Calculated properties

Within r2SCAN, PtAuZn₆ (R3̄m) is found to have a plasma frequency ω_p of 8.48 eV, a square root of the mean-square Fermi velocity of 13.6 ×10⁵ m/s, an interconnect figure of merit ρλ of 9.40 ×10⁻¹⁶ Ω m², a smallest principal plasma frequency of 8.22 eV, a Drude plasma energy (maximum over directions) of 8.61 eV and a ρλ along the most favorable axis of 9.07 ×10⁻¹⁶ Ω m².

Within r2SCAN, Ba13In2 (P-1) is found to have a bulk modulus B of 10 GPa.